MoInCu2O4 (R-3m) / r2SCAN+U / shear modulus of elasticity 37 GPa / Young's modulus E 101 GPa
RhSiSe (P21/c), carriers: holes / HSE06 with spin-orbit coupling where it matters, at 300 K / density of states effective mass of holes calculated with the HSE06 hybrid functional 0.86 m0
MoHgAsPSe2 (P3m1), spin-restricted / r2SCAN+rVV10 / density 6.90 g/cm3 / cohesive energy 3.47 eV atom⁻¹
GaSc3O6 (R-3) / r2SCAN / phonon thermal conductivity κph in the direction where it is highest, from the Boltzmann equation with r2SCAN at 300 K 13.08 W m⁻¹ K⁻¹
SiB4O8 (P4322) / r2SCAN / high-frequency dielectric constant ε∞ (r2SCAN) 1.92
Ga3Ag (Pm-3m) / r2SCAN / computed VBM–CBM gap 0.00 eV
WTiP2 (P-6m2) / r2SCAN / E_form -0.86 eV atom⁻¹
WCu2PbO6 (Cmcm) / r2SCAN+U / density 7.31 g/cm3 / energy relative to competing phases 94 meV/atom
Sn2HfS4 (C2/m), (001) slab / r2SCAN+rVV10 / ionization energy 5.44 eV
HgCdIn4Se8 (F-43m), (310) surface / r2SCAN / surface energy per unit area 0.39 J m-2
SrBi2O6 (P-31m) / r2SCAN+rVV10 / E_form -1.55 eV atom⁻¹
ReHfK2O6 (R-3m) / r2SCAN+rVV10 / density 6.32 g/cm3 / energy relative to competing phases 114 meV/atom / cohesive energy 5.81 eV atom⁻¹ / N(EF) 0.15 per eV per atom